{"compound": "Mg3Cd3S4Se2", "space_group": "P3m1", "method": "PET-OMAD-S (machine-learned potential)", "c44 [GPa]": 13.80}
{"compound": "HfO2", "space_group": "Pbca", "method": "r²SCAN", "ε(0)": 18, "lab value": "HfO2 (phase not stated): static permittivity 25 (298 K)"}
{"compound": "Zr3NbO8", "space_group": "R-3m", "method": "SevenNet-0 (machine-learned potential)", "atomic volume [Å3/atom]": 11}
{"compound": "BaSrHf2O6", "space_group": "Fm-3m", "system": "+0.8% biaxial strain in the (110) plane", "method": "GGA-PBEsol", "theoretical lowest direct band-gap energy E_dir [eV]": 3.495}
{"compound": "NbVCP", "space_group": "P-6m2", "system": "ε_biax = -0.8% in the (10-10) plane", "method": "MS2", "remark": "doubtful: the k-mesh, or the interpolation on it, may be too coarse", "D(E) averaged from about 0.2 eV below to about 0.2 eV above E_F [states/eV per atom]": 0.356}
{"compound": "Cu6Au", "space_group": "R-3m", "method": "GFN1-xTB (tight binding)", "G_Hill [GPa]": 16.44, "Young's modulus E in the Hill approximation [GPa]": 46.12, "c11 [GPa]": 99.14, "c12 [GPa]": 67.08, "c13 [GPa]": 66.03, "c33 [GPa]": 111.2}
{"compound": "ordered W0.5Mo0.5", "space_group": "Cmme", "system": "ε_biax = +1.6% in the (001) plane", "method": "GGA-PBE", "D(E) averaged from about 0.2 eV below to about 0.2 eV above E_F [states/eV per atom]": 0.550}
{"compound": "Co4Ir2TiW", "space_group": "Amm2", "method": "GGA-PBE", "remark": "doubtful: it includes the strain energy of another functional's geometry", "formation energy from the elements [eV atom⁻¹]": -0.3}
{"compound": "ordered InP0.8As0.2", "space_group": "R3m", "system": "shear strain of +6.75% between the [0001] and [1-100] directions", "method": "r²SCAN", "conduction-band effective mass [m_0]": 0.06}
{"compound": "FeCoPt", "space_group": "P3m1", "method": "MACE-MPA-0 (machine-learned potential)", "formation energy from the elements [eV atom⁻¹]": 0.0}
{"compound": "TaAlBa2O6", "space_group": "P4/mmm", "system": "ε_biax = -2% in the (100) plane", "method": "GGA-PBEsol", "remark": "doubtful", "conduction-band effective mass [m_0]": 0.41}
{"compound": "SnAuNi2", "space_group": "P4/mmm", "system": "ε_biax = +1.2% in the (001) plane", "method": "GGA-PBE", "atomic volume [Å3/atom]": 15}
{"compound": "Pb5Mg3S7Se", "space_group": "R3m", "system": "ε_biax = -0.8% in the (0001) plane", "method": "PET-MAD-S 1.6 (machine-learned potential)", "atomic volume [Å3/atom]": 23}
{"compound": "ordered Mg0.4Zn0.6O", "space_group": "Imm2", "system": "[100] axis strained uniaxially by +1%", "method": "GGA-PBEsol", "distance from oxygen to the furthest atom in its first coordination sphere [Å]": 1.986, "avg. transverse strain ε_T [%]": -0.368}
{"compound": "Th2In", "space_group": "I4/mcm", "method": "GGA-PBEsol", "softest optical mode frequency at q = 0 (negative if unstable) [cm^-1]": 61.47}
{"compound": "AlB3N4", "space_group": "Imm2", "system": "pressure: 2 GPa", "method": "MACE-MPA-0+D3(BJ) (machine-learned potential)", "atomic volume [Å3/atom]": 9}